Simulation summary

ordered Sn0.5Ge0.5Sb4Te7 [P2/m] by rev-vdW-DF2 -> E_f -0.15 eV per atom
niobium phosphide (NbP) [F-43m] by PET-OMat-S (machine-learned potential) -> E_f -0.07 eV per atom
magnesium cobaltite (MgCo2O4) [Pmmn] by r2SCAN -> E_f -1.77 eV per atom
Mo2SSe3 [P-3m1] by PBE (remark: doubtful: it includes the strain energy of another functional's geometry) -> E_f -0.71 eV per atom
FeNiO2 [C2/m] by SCAN (remark: doubtful: it includes the strain energy of another functional's geometry) -> E_f -1.27 eV per atom
NaZnGa8 [C2/m] by PBEsol -> E_f -0.02 eV per atom
ordered ZnS0.5Se0.5 [Ima2] by MACE-MPA-0 (machine-learned potential) -> E_f -0.76 eV per atom
ordered Sn0.5Si0.5O2 [P21] by r2SCAN -> E_f -2.22 eV per atom
ordered Ta0.6Nb0.4C [R-3m] by PET-OMat-S (machine-learned potential) -> E_f -0.59 eV per atom
ordered Mg0.25Cd0.5Zn0.25Se [R3m] by LDA (remark: doubtful: the cell isn't fully relaxed) -> E_f -0.71 eV per atom
Ba2Zr2Ti3O12 [R-3] by PBEsol -> E_f -3.23 eV per atom
ThBi2 [P4/nmm] by LDA (remark: doubtful: it includes the strain energy of another functional's geometry) -> E_f -0.56 eV per atom